First-principles data

Within rVV10, a 2D form of Se6TaTiZr in R3 (1L) is found to have a ΔE_f of -0.9 eV/atom.